Computed values

Task: estimate the DFT (PBEsol) result for ZrTaC2 in R-3m (-1.2% uniaxial strain along [0001]).
Answer: average lateral strain 0.298 %